First-principles data

Within r2SCAN+rVV10, a shorted capacitor of polar (Pca21) ZrO2 (001) between W(110) electrodes (8 cation planes thick, bcc W strained to fit the film, abrupt single-domain model, polarization counted from cubic fluorite, with 1/2 O added and 1/2 H added for each outermost cation at its top interface, polarized away from the top interface, planes counted from the interface that the polarization points away from) (remark: not checked against measurements) is found to have an out-of-plane polar displacement of cations relative to anions in cation layer 7 of 0.32 Å.

Within r2SCAN+rVV10, a tetragonal BaTiO3(001) thin film (space group P4mm) with chromium (001) top and bottom electrodes shorted together (17 cation planes thick, ending in BaO, bcc Cr strained to fit the film, started as one domain, polarity named as it started, planes counted from the interface that the polarization points away from) (remark: not checked against measurements; the film split into two opposed domains, so its polarization and field are only means) is found to have an out-of-plane polar displacement of cations relative to anions in cation layer 7 of 0.09 Å, an out-of-plane polar displacement of cations relative to anions in cation layer 8 of 0.08 Å, an out-of-plane polar displacement of cations relative to anions in cation layer 9 of 0.03 Å, an out-of-plane polar displacement of cations relative to anions in cation layer 10 of -0.01 Å, an out-of-plane polar displacement of cations relative to anions in cation layer 11 of -0.05 Å and an out-of-plane polar displacement of cations relative to anions in cation layer 12 of -0.10 Å.